At the r2SCAN level, La on the Zr site adjacent to a H interstitial in monoclinic zirconium dioxide (charge 0, atom: Zr with 7 O at 2.12 to 2.20 Å and 1 H at 2.32 Å, 2.3 Å from the defect) shows a ground-state Bader charge of Zr of 2.65 e and a Zr Bader charge variation ΔQ with respect to the perfect lattice of -0.01 e.